| Formula | Symmetry | Case | Method | Remark | Result | experiment |
|---|---|---|---|---|---|---|
| orthorhombic AuTh | Cmcm, orthorhombic | ε_biax = +0.5% in the (001) plane | r²SCAN | - | N(E) within ~0.2 eV of E_F 1.042 states/eV per atom; average electron speed at the Fermi level 3.401 10⁵ m/s; energy relative to the unstrained structure 0.432 meV atom⁻¹; average in-plane normal stress (+ tensile, − compressive) 0.549 GPa | - |
| hexagonal ReSe₄Sn | P6̄m2, hexagonal | - | LDA (VWN) | - | N(E) within ~0.2 eV of E_F 0.568 states/eV per atom | - |
| rhombohedral HgPbTe₂ | R3̄m, rhombohedral | - | PBE | - | N(E) within ~0.2 eV of E_F 0.338 states/eV per atom; average electron speed at the Fermi level 6.133 10⁵ m/s | - |
| cubic MoOsTa₂ | Fm3̄m, cubic | - | PBEsol | - | N(E) within ~0.2 eV of E_F 0.281 states/eV per atom; average electron speed at the Fermi level 5.254 10⁵ m/s | - |
| tetragonal CSi₂ | I4/mmm, tetragonal | - | PBEsol | - | N(E) within ~0.2 eV of E_F 0.509 states/eV per atom | - |
| orthorhombic N₃Nb₂Ta | Immm, orthorhombic | - | PBE | - | N(E) within ~0.2 eV of E_F 0.483 states/eV per atom | - |
| monoclinic GeHf₂Si₃V₂ | Pm, monoclinic | - | r²SCAN | - | N(E) within ~0.2 eV of E_F 0.494 states/eV per atom | - |
| orthorhombic CoRhRuTa | Pmmm, orthorhombic | at a pressure of 7.5 GPa | WC | - | N(E) within ~0.2 eV of E_F 0.911 states/eV per atom; average electron speed at the Fermi level 3.833 10⁵ m/s | - |
| rhombohedral ordered Si₂.₅Ge₀.₅C₂ | R3m, rhombohedral | at a pressure of 7.5 GPa | r²SCAN | - | N(E) within ~0.2 eV of E_F 0.092 states/eV per atom | - |
| cubic Co₃Mn | Pm3̄m, cubic | ε_biax = +1% in the (001) plane | PBE | doubtful | N(E) within ~0.2 eV of E_F 2.085 states/eV per atom; average electron speed at the Fermi level 2.035 10⁵ m/s; energy relative to the unstrained structure 2.690 meV atom⁻¹; average in-plane normal stress (+ tensile, − compressive) 4.003 GPa | - |
| B2 MgSc | Pm-3m | on the lattice of MgLu | PBEsol | - | N(E) within ~0.2 eV of E_F 1.256 states/eV per atom; average electron speed at the Fermi level 3.184 10⁵ m/s | - |
| tetragonal NbO₆Sr₂Ti | P4/mmm, tetragonal | ε_biax = -3% in the (001) plane | PBEsol | - | N(E) within ~0.2 eV of E_F 0.196 states/eV per atom; energy relative to the unstrained structure 31.56 meV atom⁻¹; average in-plane normal stress (+ tensile, − compressive) -14.64 GPa | - |
| tetragonal ordered Hf₀.₅Zr₀.₅N | P4/mmm, tetragonal | (001)-plane biaxial strain: +2.4%, cell clamped out of plane | LAK | - | N(E) within ~0.2 eV of E_F 0.315 states/eV per atom; average electron speed at the Fermi level 9.988 10⁵ m/s | - |
| rock-salt ZnTe | Fm-3m | on the lattice of MnTe | SCAN | - | N(E) within ~0.2 eV of E_F 0.487 states/eV per atom; average electron speed at the Fermi level 5.968 10⁵ m/s | - |
| B2 PdAl | Pm-3m | - | rSCAN | - | N(E) within ~0.2 eV of E_F 0.304 states/eV per atom; average electron speed at the Fermi level 10.98 10⁵ m/s | - |
| trigonal Te₂Zr | P3̄m1, trigonal | - | WC | - | N(E) within ~0.2 eV of E_F 0.342 states/eV per atom; average electron speed at the Fermi level 5.382 10⁵ m/s | - |
| rock-salt NbC | Fm-3m | - | PBE | - | N(E) within ~0.2 eV of E_F 0.371 states/eV per atom; average electron speed at the Fermi level 8.029 10⁵ m/s; Voigt–Reuss–Hill shear modulus 204.2 GPa; VRH Young's modulus 500.4 GPa; C11 671.8 GPa; C12 119.3 GPa | shear modulus 188 GPa (B1, 300 K), Young's modulus 580 GPa, C11 620 GPa (rock salt, single crystal), C12 200 GPa (rock salt, single crystal) |
| tetragonal ordered Ta₀.₅Nb₀.₅Ir | P4/mmm, tetragonal | ε_biax = -0.8% in the (001) plane | PBE | - | N(E) within ~0.2 eV of E_F 0.783 states/eV per atom | - |
| tetragonal HgPb₂Sn₂Te₅ | P4mm, tetragonal | - | r²SCAN+rVV10 | - | N(E) within ~0.2 eV of E_F 0.269 states/eV per atom | - |
| B2 CoFe | Pm-3m | - | PW91 | - | N(E) within ~0.2 eV of E_F 0.717 states/eV per atom; average electron speed at the Fermi level 3.884 10⁵ m/s; spin polarization near the Fermi level -55.97 %; highest spin magnetic moment among all atomic sites 2.776 μB | ordered moment 2.9 μB (for Fe) |
| TiMoCoAl | Pmmm | +3% biaxial strain in the (010) plane, other dimensions held | r²SCAN+rVV10 | - | N(E) within ~0.2 eV of E_F 1.138 states/eV per atom; average electron speed at the Fermi level 2.931 10⁵ m/s; energy relative to the unstrained structure 30.48 meV atom⁻¹; average in-plane normal stress (+ tensile, − compressive) 11.23 GPa | - |
| TbH2 | Fm-3m | -2.25% biaxial strain in the (111) plane | LDA (VWN) | not the ground state; doubtful: the cells may differ in a second way, such as a distortion that only some of them made, so their differences needn't come from the stated change | N(E) within ~0.2 eV of E_F 3.720 states/eV per atom | - |
| hexagonal N₂NbTi | P6̄m2, hexagonal | - | PBE | - | N(E) within ~0.2 eV of E_F 0.612 states/eV per atom; average electron speed at the Fermi level 2.411 10⁵ m/s | - |
| hexagonal PW | P6̄m2, hexagonal | - | optB88-vdW | - | N(E) within ~0.2 eV of E_F 0.402 states/eV per atom; average electron speed at the Fermi level 6.501 10⁵ m/s; Voigt–Reuss–Hill shear modulus 133.8 GPa; VRH Young's modulus 336.2 GPa; C11 352.8 GPa; C12 132.3 GPa | - |
| Co3Pd | C2/m | +1.5% biaxial strain in the (001) plane | optB88-vdW | - | N(E) within ~0.2 eV of E_F 1.003 states/eV per atom; spin polarization near the Fermi level -73.40 %; highest spin magnetic moment among all atomic sites 1.714 μB | - |
| ZrTiSi4 | F222 | +3% uniaxial strain along [001] | PBE | - | N(E) within ~0.2 eV of E_F 0.370 states/eV per atom | - |
| rhombohedral CuIn | R3̄m, rhombohedral | - | PBE | - | N(E) within ~0.2 eV of E_F 0.402 states/eV per atom | - |
| Fe2CoNi | Pmmm | - | WC | - | N(E) within ~0.2 eV of E_F 1.181 states/eV per atom; average electron speed at the Fermi level 2.629 10⁵ m/s; spin polarization near the Fermi level -24.97 %; highest spin magnetic moment among all atomic sites 2.449 μB | - |
| orthorhombic AuCuHg₂Si₂ | F222, orthorhombic | - | vdW-DF | - | N(E) within ~0.2 eV of E_F 0.385 states/eV per atom | - |
| HgPBr | Cm | - | PBE+D3(BJ) | - | N(E) within ~0.2 eV of E_F 0.118 states/eV per atom | - |
| tetragonal O₂Pd | I4₁/amd, tetragonal | - | PBEsol | - | N(E) within ~0.2 eV of E_F 0.604 states/eV per atom; relative energy (rutile phase = 0) 171.6 meV atom⁻¹ | - |
| BeSiN2 | P-6m2 | - | r²SCAN | - | N(E) within ~0.2 eV of E_F 0.070 states/eV per atom | - |